First-principles data

Within PW6B95-D3(BJ)//ωB97X-D3(BJ), the reactant complex of the gas-phase abstraction Ru(C2H5)Cp(CO)2 + H → Ru(CH3CH)Cp(CO)2 + H2 (doublet state) (remark: not checked against measurements) is found to have a H_rel (298 K, separated reactants as zero) of -1.0 kJ mol⁻¹.